Calculated properties

1. tetragonal AgAuMg2 (P4/mmm, No. 123): DFT (PBEsol) lowest q = 0 optical phonon frequency ν_opt (minus sign if imaginary) 50.76 cm⁻¹, e-ph resistivity at 300 K (I ∥ ab) 4.982 uOhm cm, ρ_ph(300 K) along c 5.057 uOhm cm, λ 0.289, 300 K electron mean free path 20.02 nm